- Ca2Rh3Zn (R-3m): PET-MAD-S 1.6 (machine-learned potential) formation energy -0.53 eV/atom
- ordered GaP0.6Sb0.4 (I-4m2, tetragonal): PET-OMAD-S (machine-learned potential) formation energy -0.24 eV/atom
- C4CuGaN4 (P-43m, cubic): r2SCAN+D3(BJ)-ATM formation energy 0.28 eV/atom
- LaZrNi2 (Amm2): MACE-MPA-0 (machine-learned potential) formation energy -0.29 eV/atom